Simulation summary

Calculations on Cd migration by the vacancy mechanism in TaC [Fm-3m] (on Ta's site, paired with a vacancy of Ta) with r2SCAN yield a Q_Bader(Cd), lowest-energy state of 0.99 e, a local magnetic moment on Cd in the most stable configuration of 0 μ_B, a relaxation volume in the lowest-energy state of 2.3 Å^3 and a d_min(Cd-C) in the lowest-energy configuration of 2.32 Å.